Calculations on a chemically disordered alloy of CdSe₁₋ₓSₓ (x = 0.114) (F-43m) with HSE06 yield a calculated bandgap energy of 1.6 eV.
With r²SCAN+rVV10, we obtain for the (010) face of Mg₂CdSe₃ (Cc) (MgCdSe₂-terminated, with Mg₂Se₂ beneath) a surface energy per unit area of 0.6 J/m2.
With r2SCAN, we obtain for the (001) face of Rh₆Zn₅Si (Immm) (Zn-terminated, with Rh₂Zn beneath) a surface energy per unit area of 1.8 J/m2.
Calculations on migration of the N_O–V_O pair in β-gallium sesquioxide (q = -1) with HSE06 (remark: this method missed its lab check) yield an activation energy for migration along [0 1 0] of 4.11 eV.
With HSE06, we obtain for the (001) surface of Sn2H3CPO3Cl2 (P-1) (ending in Sn over Cl, from the bulk band edges) an ionisation energy of 6.4 eV.
Calculations on YO (yttrium(II) oxide) (P-3m1) with r²SCAN+rVV10 yield a calculated electronic band gap of a single layer of 0.00 eV.
Calculations on the (010) surface of Sr2Ga2S5 (Pbca) (ending in S over S and 2 Sr, from the bulk band edges) with HSE06 yield an ionisation energy of 5.7 eV.
Calculations on a Zr substitutional on Er (Zr_Er) in K₃ErSi₃O₈(OH)₂ (Pnma) (at the chemical potential limit most favorable to the defect) with r²SCAN with HSE06 band edges (remark: further charges may be stable) yield a defect formation enthalpy with the Fermi energy at midgap of 0.26 eV.
With r²SCAN+rVV10, we obtain for YbPdBi (F-43m) a nearest-neighbour bond length d(Pd–Bi) of 2.88 Å and a nearest-neighbour bond length d(Yb–Pd) of 2.88 Å.
Calculations on the La–Y complex (La_Hf–Y_Zr) in ordered Hf₀.₅Zr₀.₅O₂ (Pc) (ordered alloy) with r2SCAN yield a (0/2-) thermodynamic transition level above the valence band edge of 0.26 eV.
With HSE06, we obtain for the (100) face of SnF₄ (stannic fluoride) (I4₁/amd) (F-terminated, with SnF₂ beneath, from the bulk band edges) an ionisation energy of 12.8 eV.
Calculations on a random alloy of GdV0.375Ga0.625O3 (Pnma) with r²SCAN+U yield an E_f of -3.1 eV/atom.
With r2SCAN, we obtain for the (100) face of Ca₂Al₂SiO₇ (dicalcium aluminosilicate) (P2₁) (terminated by a half-occupied layer of Ca, with Ca beneath, from the bulk band edges) an E_vac − E_CBM of -1.4 eV.
Calculations on the (100) surface of sillimanite (Al2SiO5) (Pnma) (ending in 2 O over AlSi, from the bulk band edges) with r2SCAN yield an E_vac − E_CBM of 3.3 eV.
With r²SCAN with HSE06 band edges, we obtain for a Mg substitutional on Ga (Mg_Ga) in BaGa₄O₇ (Pmn2₁) (Wyck. 4b, frac. coords. 0.25 0.19 0.48) an emission linewidth at room temperature for electron capture by the 0 charge state of 0.64 eV.
Calculations on a Se vacancy (V_Se) in ordered Mg₀.₅Zn₀.₅Se (Pna2₁) (position 4a, x/a = 0.09, y/b = 0.13, z/c = 0.38) with DD-RSH-CAM yield a (2+/0) thermodynamic transition level above the valence band edge of 2.25 eV, a (2+/0) thermodynamic transition level below the conduction band edge of 1.66 eV, a (0/-) thermodynamic transition level above the valence band edge of 3.61 eV, a (0/-) thermodynamic transition level below the conduction band edge of 0.31 eV, a (-/2-) thermodynamic transition level above the valence band edge of 3.72 eV and a (-/2-) thermodynamic transition level below the conduction band edge of 0.19 eV.
With r²SCAN with HSE06 band edges, we obtain for an Ag vacancy (V_Ag) in Ag₁₀Si₄O₁₃ (P-1) (2i site at (0.21, 0.17, 0.56)) (remark: further charges may be stable) a ZPL energy for electron capture by the 0 charge state of 0.81 eV, a Franck-Condon shift dFC for capture of an electron by a center of charge 0 of 0.53 eV, an average vibrational quantum for electron capture by a centre of charge 0 of 53 meV and a classical NMP barrier (e⁻ capture, initial charge state 0) of 0.04 eV.
With r2SCAN, we obtain for the Cl–Cl complex (Cl_O–Cl_O) in corundum (aluminum(III) oxide) a (2+/0) thermodynamic transition level above the valence band edge of 6.34 eV.
With r2SCAN, we obtain for a dilute Au solute in D023 MnPd3 (I4/mmm) (remark: it replaces Pd; with a chemical potential of -0.09 eV for the replaced atom) a dissolution energy from the elemental solute of -0.26 eV.
With r2SCAN, we obtain for a dilute Ga solute in CrGe (P213) (remark: it replaces Ge; with a chemical potential of 0.0 eV for the replaced atom) a dissolution energy from the elemental solute of -0.17 eV.
Calculations on an In vacancy (V_In) in ScInO₃ (R-3) with r²SCAN with HSE06 band edges (remark: further charges may be stable) yield a ZPL energy for electron capture by the -2 charge state of 2.97 eV, a Franck-Condon shift dFC for capture of an electron by a center of charge -2 of 1.25 eV, an average vibrational quantum for electron capture by a centre of charge -2 of 56 meV, a lower limit on the Huang–Rhys factor for electron capture by a center of charge -2 of 22.1, a classical NMP barrier (e⁻ capture, initial charge state -2) of 0.60 eV and an emission peak energy for radiative electron capture in charge state -2 of 1.73 eV.
Calculations on antisite Ti on the Sr sublattice (Ti_Sr) in SrTiO₃ (strontium titanium trioxide) (P4mm) with r²SCAN with HSE06 band edges (remark: further charges may be stable; By its imaginary polar vibration the perfect crystal would distort at 0 K, and these numbers are for the undistorted form) yield a no-phonon line energy for hole trapping by the defect in charge state +1 of 2.60 eV, a lattice relaxation energy for hole capture by the +1 charge state of 0.76 eV, a free-to-bound emission peak (radiative hole capture, initial q = +1) of 1.84 eV and a PL FWHM (300 K, hole capture, initial charge +1) of 0.57 eV.
Calculations on interstitial Pd in BaPd(PO4)2 (C2/m) (in equilibrium with the phases into which the crystal would decompose) with r²SCAN with HSE06 band edges (remark: further charges may be stable) yield a defect formation enthalpy with the Fermi energy at midgap of 2.71 eV.
With r2SCAN, we obtain for the (100) face of Sc₂AuGa₂ (P4/mbm) (Sc-terminated, with Ga beneath) an average surface stress (fxx + fyy)/2 (positive in tension) of 3.8 N/m.